According to r2SCAN, Zr3FeZn2 (space group P4/mmm) has a magnetic moment of 0.0 μB/atom.